rhombohedral RbPaSe2 (R-3m, no. 166) was studied in r²SCAN+rVV10, where its volume equals 30.5 Å³ per atom.
Within r2SCAN, cubic BaSrYSbO6 (F-43m, no. 216) is found to have a volume of 14.7 Å³ per atom.
Within r2SCAN, monoclinic Sr2MgPd2 (C2/m, no. 12) is found to have a volume of 26.3 Å³ per atom.
Within r2SCAN, Gd6UO12 (R-3) is found to have a volume of 14.7 Å³ per atom.
rhombohedral Sr3Ni3Ga4 (R3m, no. 160) was studied in r2SCAN, where its volume equals 21.3 Å³ per atom.
triclinic Tl2HgTcCl8 (P-1, no. 2) was studied in r²SCAN+rVV10, where its volume equals 28.3 Å³ per atom.
Within r2SCAN, rhombohedral ScHf2NbCo8 (R3m, no. 160) is found to have a volume of 13.4 Å³ per atom.
Within r2SCAN, orthorhombic YCo5P3 (Pnma, no. 62) is found to have a volume of 12.1 Å³ per atom.